Simulation summary

At the r²SCAN level, Ti3K5ON5 in C2, monoclinic shows a heat of formation of -1.17 eV/atom.
According to r2SCAN+rVV10, ZnHgSe2 in I-42d, tetragonal has a heat of formation of -0.52 eV/atom.
According to r²SCAN, Cu6GeSi2S9 in P1, triclinic has a heat of formation of -0.51 eV/atom.
According to HSE, Mn15SrTeS15 in R3m, rhombohedral has a heat of formation of -1.17 eV/atom.